Calculations on alpha-Li2O (at 2 GPa) with PBEsol (remark: doubtful) yield a mean lattice thermal conductivity at 300 K with a single isotope of each element of 26.18 W/(m K).